First-principles data

According to r2SCAN ΔSCF on r2SCAN+rVV10 geometries, an F atom (bonded to Si; accepting 2 H bonds from O; one of 4 alike) of intact adsorbed SiF4 on hydroxylated α-Al2O3(0001) surface with 15.3 bridging OH groups per nm² (adsorbate coverage of 0.73 per nm²) (remark: its lab check passed, but had no case like this; a bond of the surface opens) has a F 1s binding energy (referenced to the vacuum level of the adsorbate-free surface, calibrated to one measured line) of 690.19 eV.
At the PBEsol ΔSCF on r2SCAN+rVV10 geometries level, an F atom (bonded to Xe, and to Hf of the surface) of intact adsorbed XeF2 on hydroxylated monoclinic HfO2(-111), with 2.3 terminal OH and 2.3 bridging OH per nm² (coverage 0.76 per nm²) (remark: its lab check passed, but had no case like this; at best metastable, as a reacted form is lower; less sure, as electrons probably drifted into a level that the hole pulls down) shows a F 1s binding energy (referenced to the vacuum level of the adsorbate-free surface, calibrated to one measured line) of 690.57 eV.
According to RPBE ΔSCF on r2SCAN+rVV10 geometries, an F atom (bonded to Al and Ru of the surface; one of 3 alike) of reacted hexafluorobutadiene (split into 3 × F (on Al and Ru) and C4F3 (on Al and Ru)) on RuAl(110) (clean surface) (adsorbate coverage of 1.00 per nm²) (remark: its lab check passed, but had no case like this; other products may be lower) has a F 1s core-level binding energy relative to EF (calibrated against one experimental peak) of 684.15 eV.
At the r2SCAN ΔSCF on r2SCAN+rVV10 geometries level, an F atom (bonded to Si of the surface; 0.6 Å below the adsorbate-free surface's top heavy atom) of reacted F2 (split into 2 × F (on Si)) on dried amorphous SiO2 surface with strained, exposed Si and a free OH density of 1.4 nm⁻² (adsorbate coverage of 0.69 per nm²) (remark: its lab check passed, but had no case like this; one small patch, and a learned potential made the glass; the surface is metastable, as it has a lower form; other products may be lower) shows a F 1s binding energy (referenced to the vacuum level of the adsorbate-free surface, calibrated to one measured line) of 692.81 eV.
According to PBEsol ΔSCF on r2SCAN+rVV10 geometries, an F atom (in F4Mo; bonded to Mo; one of 2 alike) of reacted MoF6 (split into F4Mo (on Si and Ti) and 2 × F (on Ti)) on clean C54-TiSi2(001) slab (adsorbate coverage of 0.64 per nm²) (remark: its lab check passed, but had no case like this; the thin slab distorts; the surface is metastable, as it has a lower form; other products may be lower) has a F 1s core-level binding energy relative to EF (calibrated against one experimental peak) of 683.86 eV.
According to HSE06 ΔSCF on r2SCAN+rVV10 geometries, an F atom (bonded to N of the surface) of reacted F2 (split into FH2N (with NH2 from the slab, with no bond to the surface) and F (on Si)) on β-Si3N4(0001) termination carrying 6.0 NH2 + 6.0 NH per nm² (adsorbate coverage of 0.67 per nm²) (remark: its lab check passed, but had no case like this; other products may be lower; less sure, as electrons probably drifted into a level that the hole pulls down) has a F 1s binding energy (referenced to the vacuum level of the adsorbate-free surface, calibrated to one measured line) of 690.49 eV.